At the DFT-r2SCAN level, ScInO3 (R-3, No. 148) shows a highest mode slope of 4.9 cm-1/GPa, a highest mode Gruneisen parameter of 1.42, a least Gruneisen parameter of modes from 50 cm-1 of 0.84 and a bulk modulus of 181 GPa.

According to DFT-r2SCAN, Eu2FeH6 (Fm-3m, No. 225) has a mean phonon frequency of 756 cm-1, a Debye temperature of the mean phonon frequency of 1450 K, a widest phonon gap of 508 cm-1, a zero point energy of 140.5 meV/atom and an isochoric specific heat at 298 K of 0.287 J/(g K).

At the HSE06+SOC level, hole-type charge carriers in tellurium dioxide (Ima2, No. 46) shows a Seebeck coefficient at 600 K (doping 1e+18 per cm³) of 742 μV/K, a Seebeck coefficient at 600 K (doping 1e+19 per cm³) of 544 μV/K, a Seebeck coefficient at 600 K (doping 1e+20 per cm³) of 346 μV/K and a Seebeck coefficient at 600 K (doping 1e+21 per cm³) of 158 μV/K.

At the DFT-r2SCAN level, Nb2Co2AlSb (I-42d, No. 122) (remark: signs depend on the cell's orientation) shows an electrons' part of the Pockels coefficient (r63) of 1.05 pm/V and an electrons' part of the Pockels coefficient (r41) of 1.04 pm/V.

At the r2SCAN+SOC level, conduction electrons in MgCd2ZnTe4 (I-4, No. 82) shows a highest power factor over relaxation time (300 K) of 1.4 ×10¹⁰ W/(m K² s), a highest power factor over relaxation time (600 K) of 5.6 ×10¹⁰ W/(m K² s) and a highest power factor over relaxation time (900 K) of 14 ×10¹⁰ W/(m K² s).

At the r2SCAN+U level, BaFeF4 (Cmc21, No. 36) shows an isochoric specific heat at 298 K of 0.499 J/(g K).

According to r2SCAN+SOC, KCuO (I4/mmm, No. 139) (remark: The undoped crystal's own electrons and holes change the coefficient by 10 μV/K or more up to 10¹⁸ per cm³ at 900 K, and the second set's often at heavier doping and lower temperature too. Those values hang on the gap, and on giving electrons and holes the same relaxation time. r2SCAN usually makes a gap too narrow; The holes are so heavy that they may hop rather than move in bands, which the calculation assumes) has a undoped conductivity over relaxation time (900 K) of 0.00081 ×10¹⁸ per Ω m s.

At the DFT-r2SCAN level, Ca2CuZn2As3 (P63/mmc, No. 194) shows a rms displacement at 298 K (As, c) of 0.094 Å and a rms displacement at 298 K (As, perpendicular to c) of 0.083 Å.

According to r2SCAN+U, CuCoGaF6 (P-31c, No. 163) (T = 300 K) has a median speed (heat carriers along the worst direction) of 1.1 km/s and a median lifetime (heat carriers along the worst direction) of 1.3 ps.

At the r2SCAN+rVV10 level, strontium arsenide (Pnma, No. 62) (T = 600 K) shows a frequency below which heat is carried in 100 nm grains (50%) of 48 cm-1 and a frequency below which heat is carried in 100 nm grains (90%) of 119 cm-1.

At the HSE06+SOC level, Li2Si (R-3m, No. 166) shows a undoped conductivity over relaxation time (300 K) of 390 ×10¹⁸ per Ω m s, a undoped conductivity over relaxation time (600 K) of 390 ×10¹⁸ per Ω m s and a undoped conductivity over relaxation time (900 K) of 390 ×10¹⁸ per Ω m s.

According to DFT-r2SCAN, NaAgO (I4/mmm) has an electronic permittivity of 4.29, an ionic permittivity of 1.88, a refractive index of 2.07, a birefringence of 0.227, a reflectance below the gap of 0.122 and an electronic polarisability of 6.38 Å³ per formula unit.

At the r2SCAN+SOC level, conduction electrons in benitoite-type BaSnSi3O9 shows a highest power factor over relaxation time (300 K) of 3.0 ×10¹⁰ W/(m K² s), a highest power factor over relaxation time (600 K) of 8.0 ×10¹⁰ W/(m K² s) and a highest power factor over relaxation time (900 K) of 15 ×10¹⁰ W/(m K² s).

According to DFT-r2SCAN, Chevrel-phase YMo6S8 has a highest phonon frequency of 436 cm-1, a mean phonon frequency of 244 cm-1, a Debye temperature of the mean phonon frequency of 467 K, a widest phonon gap of 51 cm-1, a zero point energy of 45.3 meV/atom and an isochoric specific heat at 298 K of 0.357 J/(g K).

According to r2SCAN+rVV10 and r2SCAN, gallium(III) telluride (I41md, No. 109) has an electron Frohlich coupling of 0.524, an electron polaron binding of 11 meV, an electron polaron mass of 0.39 m_e, a hole Frohlich coupling of 0.638, a hole polaron binding of 13 meV and a hole polaron mass of 0.66 m_e.

According to DFT-HSE06, K3Cu2HP4O14 (P-1) has an electronic permittivity of 2.49, a refractive index of 1.58, a birefringence of 0.118, a reflectance below the gap of 0.050 and an electronic polarisability of 25.6 Å³ per formula unit.